Calculated properties

amorphous In-Ga-Zn-O (In:Ga:Zn = 3:1:2), O atom (neighbours Ga at 1.87 Å (which has 4 O), In at 2.10 Å (5 O), In at 2.21 Å (6 O); 2.52 Å from the defect) at an O vacancy with one H 2.8 Å away (charge -1; as H on metal; the missing O was bonded to 2 In, 1 Ga and 1 Zn; the metals nearest to the vacant site are In at 1.5 Å, In at 2.1 Å, Zn at 2.2 Å, Ga at 2.2 Å and Ga at 3.4 Å) by r2SCAN (remark: not checked against measurements; a learned potential made the glass; metals trap two of the electrons, and in HSE06 such forms are almost never as stable as charge +1; without the cell's charged background, about 0.2 eV higher per unit of positive charge; with the core hole its sign may differ) -> initial-state O 1s binding-energy shift (relative to its element's mean in the defect-free film) 0.60 eV, initial-state O 1s binding-energy shift (relative to the same atom without the defect) 0.30 eV
a-In-Ga-O (cation ratio In:Ga = 1:5), O atom (bonded to 2 In and 2 Ga; 3.53 Å from the defect) at an O vacancy (charge +2; the missing O was bonded to 1 In and 2 Ga; nearest metals Ga at 1.9 Å, In at 2.2 Å, Ga at 2.3 Å, Ga at 3.2 Å and Ga at 3.3 Å) by r2SCAN (remark: not checked against measurements; a learned potential made the glass; without the cell's charged background, about 0.2 eV higher per unit of positive charge; with the core hole its sign may differ) -> initial-state O 1s binding-energy shift (relative to its element's mean in the defect-free film) 0.06 eV, initial-state O 1s binding-energy shift (relative to the same atom without the defect) -0.37 eV
a-In-Zn-O (cation ratio In:Zn = 1:1), O atom (neighbours Zn at 1.90 Å (which has 4 O), Zn at 1.92 Å (3 O), In at 2.22 Å (5 O), Zn at 2.27 Å (5 O); 3.02 Å from the defect) at interstitial H (charge -1; as H on metal; nearest metals Zn at 1.6 Å, Zn at 1.6 Å, In at 2.9 Å, In at 2.9 Å and In at 3.2 Å) by r2SCAN (remark: not checked against measurements; a learned potential made the glass; usually not the lowest form at this charge; includes a lasting rearrangement of the glass; without the cell's charged background, about 0.2 eV higher per unit of positive charge; with the core hole its sign may differ) -> initial-state O 1s binding-energy shift (relative to its element's mean in the defect-free film) -0.17 eV, initial-state O 1s binding-energy shift (relative to the same atom without the defect) -0.92 eV
a-In-Zn-O (cation ratio In:Zn = 5:1), O atom (bonded to 4 In; 3.86 Å from the defect) at two interstitial H from a split H2 (charge 0; as one H on metal and a hydroxyl; the metals nearest to either H are In at 1.8 Å, Zn at 2.3 Å, In at 2.6 Å, In at 2.8 Å and In at 3.2 Å) by r2SCAN (remark: not checked against measurements; a learned potential made the glass; with the core hole its sign may differ) -> initial-state O 1s binding-energy shift (relative to its element's mean in the defect-free film) -0.08 eV, initial-state O 1s binding-energy shift (relative to the same atom without the defect) 0.01 eV
a-Ga-Zn-O (cation ratio Ga:Zn = 5:1), O atom (bonded to 2 Ga and 1 Zn; 3.58 Å from the defect) at an O vacancy (charge 0; the missing O was bonded to 3 Ga; nearest metals Ga at 1.6 Å, Ga at 1.7 Å, Ga at 2.1 Å, Zn at 2.8 Å and Ga at 3.0 Å) by r2SCAN (remark: not checked against measurements; a learned potential made the glass; with the core hole its sign may differ) -> initial-state O 1s binding-energy shift (relative to its element's mean in the defect-free film) 0.30 eV, initial-state O 1s binding-energy shift (relative to the same atom without the defect) -0.17 eV
a-In-Zn-O (cation ratio In:Zn = 2:1), O atom (neighbours Zn at 2.00 Å (which has 4 O), In at 2.19 Å (6 O), In at 2.27 Å (6 O), In at 2.28 Å (6 O)), sample 6, generated by quenching, no defect introduced by r2SCAN (remark: not checked against measurements; a learned potential made the glass) -> initial-state O 1s binding-energy shift (relative to its element's mean in the defect-free film) 0.20 eV
a-Ga-Zn-O (cation ratio Ga:Zn = 1:2), O atom (bonded to 1 Ga and 2 Zn; to 1 Ga and 3 Zn without the defect; 3.22 Å from the defect) at an O vacancy holding two H (charge +2; as one H on metal and a hydroxyl; the missing O was bonded to 4 Zn; nearest metals Zn at 1.8 Å, Zn at 1.9 Å, Zn at 2.1 Å, Zn at 2.4 Å and Zn at 3.4 Å) by r2SCAN (remark: not checked against measurements; a learned potential made the glass; without the cell's charged background, about 0.2 eV higher per unit of positive charge; with the core hole its sign may differ) -> initial-state O 1s binding-energy shift (relative to its element's mean in the defect-free film) -0.09 eV, initial-state O 1s binding-energy shift (relative to the same atom without the defect) -0.20 eV
amorphous In-Ga-Zn oxide (In:Ga:Zn = 3:2:1), O atom (bonded to 3 In; 2.94 Å from the defect) at an O vacancy (charge +2; the missing O was bonded to 4 In; nearest metals In at 2.4 Å, In at 2.4 Å, In at 2.6 Å, In at 2.7 Å and Ga at 3.3 Å) by r2SCAN (remark: not checked against measurements; a learned potential made the glass; includes a lasting rearrangement of the glass; without the cell's charged background, about 0.2 eV higher per unit of positive charge; with the core hole its sign may differ) -> initial-state O 1s binding-energy shift (relative to its element's mean in the defect-free film) -0.29 eV, initial-state O 1s binding-energy shift (relative to the same atom without the defect) 0.04 eV
amorphous In-Ga-Zn-O (In:Ga:Zn = 5:1:6), O atom (bonded to 1 In and 3 Zn; 3.17 Å from the defect) at interstitial H (charge -1; as H on metal; nearest metals Zn at 1.7 Å, Zn at 1.8 Å, Zn at 2.9 Å, Zn at 2.9 Å and In at 3.1 Å) by r2SCAN (remark: not checked against measurements; a learned potential made the glass; usually not the lowest form at this charge; without the cell's charged background, about 0.2 eV higher per unit of positive charge; with the core hole its sign may differ) -> initial-state O 1s binding-energy shift (relative to its element's mean in the defect-free film) 0.13 eV, initial-state O 1s binding-energy shift (relative to the same atom without the defect) 0.01 eV
a-In-Ga-O (cation ratio In:Ga = 1:2), O atom (bonded to 1 In and 2 Ga; 3.47 Å from the defect) at an O vacancy (charge +2; the missing O was bonded to 2 In and 1 Ga; nearest metals In at 2.1 Å, Ga at 2.2 Å, In at 2.5 Å, In at 2.9 Å and In at 3.1 Å) by r2SCAN (remark: not checked against measurements; a learned potential made the glass; includes a lasting rearrangement of the glass; without the cell's charged background, about 0.2 eV higher per unit of positive charge; with the core hole its sign may differ) -> initial-state O 1s binding-energy shift (relative to its element's mean in the defect-free film) 0.75 eV, initial-state O 1s binding-energy shift (relative to the same atom without the defect) 0.05 eV
a-In-Zn-O (cation ratio In:Zn = 1:2), O atom (bonded to 2 In and 3 Zn; to 2 In and 2 Zn without the defect; 3.61 Å from the defect) at an O vacancy holding two H (charge 0; as two H on metals; the missing O was bonded to 1 In and 3 Zn; nearest metals Zn at 1.9 Å, Zn at 2.0 Å, In at 2.1 Å, Zn at 2.7 Å and Zn at 2.9 Å) by r2SCAN (remark: not checked against measurements; a learned potential made the glass; with the core hole its sign may differ) -> initial-state O 1s binding-energy shift (relative to its element's mean in the defect-free film) 0.00 eV, initial-state O 1s binding-energy shift (relative to the same atom without the defect) 0.46 eV
amorphous In2O3, O atom (bonded to 4 In; 3.14 Å from the defect) at an O vacancy with one H 2.5 Å away (charge -1; as H on metal; the missing O was bonded to 3 In; the metals nearest to the vacant site are In at 1.7 Å, In at 2.0 Å, In at 2.5 Å, In at 3.3 Å and In at 4.0 Å) by r2SCAN (remark: not checked against measurements; a learned potential made the glass; it may ionize in a larger cell; metals trap two of the electrons, and in HSE06 such forms are almost never as stable as charge +1; without the cell's charged background, about 0.2 eV higher per unit of positive charge; with the core hole its sign may differ) -> initial-state O 1s binding-energy shift (relative to its element's mean in the defect-free film) 0.00 eV, initial-state O 1s binding-energy shift (relative to the same atom without the defect) -0.11 eV
a-In-Ga-O (cation ratio In:Ga = 1:1), O atom (bonded to 2 In and 1 Ga; 3.33 Å from the defect) at an O vacancy holding one H (charge +1; as H on metal; the missing O was bonded to 1 In and 2 Ga; nearest metals Ga at 1.6 Å, In at 2.1 Å, Ga at 2.1 Å, In at 3.5 Å and Ga at 3.7 Å) by r2SCAN (remark: not checked against measurements; a learned potential made the glass; without the cell's charged background, about 0.2 eV higher per unit of positive charge; with the core hole its sign may differ) -> initial-state O 1s binding-energy shift (relative to its element's mean in the defect-free film) 0.27 eV, initial-state O 1s binding-energy shift (relative to the same atom without the defect) 0.28 eV
amorphous Ga-Zn oxide (Ga:Zn = 1:1), O atom (bonded to 1 Ga and 3 Zn; 3.48 Å from the defect) at interstitial H (charge -1; as H on metal; nearest metals Zn at 1.7 Å, Zn at 1.7 Å, Zn at 2.8 Å, Zn at 3.1 Å and Ga at 3.2 Å) by r2SCAN (remark: not checked against measurements; a learned potential made the glass; usually not the lowest form at this charge; without the cell's charged background, about 0.2 eV higher per unit of positive charge; with the core hole its sign may differ) -> initial-state O 1s binding-energy shift (relative to its element's mean in the defect-free film) 0.18 eV, initial-state O 1s binding-energy shift (relative to the same atom without the defect) -0.11 eV
a-Ga-Zn-O (cation ratio Ga:Zn = 1:5), O atom (bonded to 1 Ga and 2 Zn; 2.79 Å from the defect) at an O vacancy holding one H (charge -1; as H on metal; the missing O was bonded to 4 Zn; nearest metals Zn at 1.6 Å, Zn at 1.8 Å, Zn at 1.8 Å, Zn at 2.5 Å and Zn at 3.4 Å) by r2SCAN (remark: not checked against measurements; a learned potential made the glass; metals trap two of the electrons, and in HSE06 such forms are almost never as stable as charge +1; without the cell's charged background, about 0.2 eV higher per unit of positive charge; with the core hole its sign may differ) -> initial-state O 1s binding-energy shift (relative to its element's mean in the defect-free film) -0.23 eV, initial-state O 1s binding-energy shift (relative to the same atom without the defect) -0.16 eV
amorphous In-Ga-Zn-O (In:Ga:Zn = 2:1:3), O atom (bonded to 1 In, 1 Ga and 1 Zn; 2.87 Å from the defect) at an O vacancy (charge 0; the missing O was bonded to 2 In, 1 Ga and 1 Zn; nearest metals In at 2.3 Å, In at 2.4 Å, Zn at 2.5 Å, Ga at 3.0 Å and Zn at 3.2 Å) by r2SCAN (remark: not checked against measurements; a learned potential made the glass; with the core hole its sign may differ) -> initial-state O 1s binding-energy shift (relative to its element's mean in the defect-free film) -0.18 eV, initial-state O 1s binding-energy shift (relative to the same atom without the defect) -0.04 eV
amorphous In-Zn oxide (In:Zn = 1:5), O atom (bonded to 2 In and 2 Zn; 3.40 Å from the defect) at an O vacancy with one H 3.5 Å away (charge -1; as H on metal; the missing O was bonded to 1 In and 3 Zn; the metals nearest to the vacant site are In at 1.6 Å, Zn at 1.9 Å, Zn at 2.6 Å, Zn at 2.6 Å and Zn at 3.0 Å) by r2SCAN (remark: not checked against measurements; a learned potential made the glass; metals trap two of the electrons, and in HSE06 such forms are almost never as stable as charge +1; includes a lasting rearrangement of the glass; without the cell's charged background, about 0.2 eV higher per unit of positive charge; with the core hole its sign may differ) -> initial-state O 1s binding-energy shift (relative to its element's mean in the defect-free film) 0.12 eV, initial-state O 1s binding-energy shift (relative to the same atom without the defect) 0.11 eV
amorphous In-Ga-Zn-O (In:Ga:Zn = 1:3:2), O atom (bonded to 2 Ga and 1 Zn; 3.91 Å from the defect) at interstitial H (charge -1; as H on metal; nearest metals Ga at 1.6 Å, Zn at 1.8 Å, Ga at 3.1 Å, In at 3.2 Å and Ga at 3.3 Å) by r2SCAN (remark: not checked against measurements; a learned potential made the glass; usually not the lowest form at this charge; without the cell's charged background, about 0.2 eV higher per unit of positive charge; with the core hole its sign may differ) -> initial-state O 1s binding-energy shift (relative to its element's mean in the defect-free film) 0.26 eV, initial-state O 1s binding-energy shift (relative to the same atom without the defect) 0.05 eV
amorphous In-Ga-Zn-O (In:Ga:Zn = 1:1:2), O atom (bonded to 2 In and 2 Zn; 3.34 Å from the defect) at an O vacancy (charge +2; the missing O was bonded to 1 In, 1 Ga and 1 Zn; nearest metals In at 2.2 Å, Ga at 2.3 Å, Zn at 2.4 Å, Zn at 3.2 Å and Zn at 3.3 Å) by r2SCAN (remark: not checked against measurements; a learned potential made the glass; without the cell's charged background, about 0.2 eV higher per unit of positive charge; with the core hole its sign may differ) -> initial-state O 1s binding-energy shift (relative to its element's mean in the defect-free film) -0.22 eV, initial-state O 1s binding-energy shift (relative to the same atom without the defect) -0.13 eV
amorphous In-Ga-Zn-O (In:Ga:Zn = 1:3:6), O atom (bonded to 5 Zn; 2.78 Å from the defect) at an O vacancy holding one H (charge -1; as H on metal; the missing O was bonded to 1 Ga and 3 Zn; nearest metals Zn at 1.5 Å, Ga at 1.7 Å, Zn at 2.0 Å, Zn at 2.3 Å and Ga at 3.5 Å) by r2SCAN (remark: not checked against measurements; a learned potential made the glass; metals trap two of the electrons, and in HSE06 such forms are almost never as stable as charge +1; without the cell's charged background, about 0.2 eV higher per unit of positive charge; with the core hole its sign may differ) -> initial-state O 1s binding-energy shift (relative to its element's mean in the defect-free film) -0.48 eV, initial-state O 1s binding-energy shift (relative to the same atom without the defect) -0.31 eV
amorphous In-Ga-Zn-O (In:Ga:Zn = 3:1:1), O atom (bonded to 1 In and 2 Ga; 3.72 Å from the defect) at interstitial H (charge -1; as a hydroxyl; nearest metals Zn at 2.3 Å, In at 2.5 Å, Zn at 2.5 Å, In at 2.7 Å and In at 3.0 Å) by r2SCAN (remark: not checked against measurements; a learned potential made the glass; metals trap two of the electrons, and in HSE06 such forms are almost never as stable as charge +1; without the cell's charged background, about 0.2 eV higher per unit of positive charge; with the core hole its sign may differ) -> initial-state O 1s binding-energy shift (relative to its element's mean in the defect-free film) -0.60 eV, initial-state O 1s binding-energy shift (relative to the same atom without the defect) -0.50 eV
amorphous Ga2O3, O atom (bonded to 3 Ga; 2.74 Å from the defect) at an O vacancy holding one H (charge -1; as H on metal; the missing O was bonded to 3 Ga; nearest metals Ga at 2.0 Å, Ga at 2.0 Å, Ga at 2.6 Å, Ga at 2.7 Å and Ga at 3.0 Å) by r2SCAN (remark: not checked against measurements; a learned potential made the glass; metals trap two of the electrons; without the cell's charged background, about 0.2 eV higher per unit of positive charge; with the core hole its sign may differ) -> initial-state O 1s binding-energy shift (relative to its element's mean in the defect-free film) 0.36 eV, initial-state O 1s binding-energy shift (relative to the same atom without the defect) -0.23 eV
amorphous In-Ga-Zn-O (In:Ga:Zn = 1:4:1), O atom (bonded to 3 Ga; 3.31 Å from the defect) at an O vacancy holding one H (charge -1; as H on metal; the missing O was bonded to 1 In, 1 Ga and 1 Zn; nearest metals Ga at 1.5 Å, In at 1.8 Å, Zn at 2.3 Å, In at 3.4 Å and Ga at 3.6 Å) by r2SCAN (remark: not checked against measurements; a learned potential made the glass; metals trap two of the electrons, and in HSE06 such forms are almost never as stable as charge +1; without the cell's charged background, about 0.2 eV higher per unit of positive charge; with the core hole its sign may differ) -> initial-state O 1s binding-energy shift (relative to its element's mean in the defect-free film) 0.06 eV, initial-state O 1s binding-energy shift (relative to the same atom without the defect) -0.01 eV
amorphous In-Ga-Zn oxide (In:Ga:Zn = 2:3:1), O atom (bonded to 1 In, 1 Ga and 1 Zn; to 1 In, 1 Ga and 2 Zn without the defect; 2.39 Å from the defect) at interstitial H (charge -1; as a hydroxyl; nearest metals Zn at 2.3 Å, Zn at 2.4 Å, Ga at 2.5 Å, Ga at 2.6 Å and Zn at 2.7 Å) by r2SCAN (remark: not checked against measurements; a learned potential made the glass; metals trap two of the electrons, and in HSE06 such forms are almost never as stable as charge +1; without the cell's charged background, about 0.2 eV higher per unit of positive charge; with the core hole its sign may differ) -> initial-state O 1s binding-energy shift (relative to its element's mean in the defect-free film) -0.43 eV, initial-state O 1s binding-energy shift (relative to the same atom without the defect) -0.29 eV